We ran r²SCAN on N(i) diffusion in RuAl (Pm-3m) (highest-energy TS for 3D migration, N coordination: 2 Ru + 2 Al) and found that its shortest N-Ru distance is 1.83 Å, its shortest N-Al distance is 1.98 Å, its distance of N from the nearest ideal Ru site is 1.57 Å and its length of N's hop is 1.49 Å.
We ran r²SCAN on the hcp Ru (10-13)[1-210] symmetrical tilt grain boundary containing N (interstitial solute, N/A = 2.25 nm⁻²) and found that its shortest N-Ru distance is 1.93 Å, its Bader charge of the N solute is -1.06 e and its expansion normal to the boundary, relative to the clean one is 0.10 Å.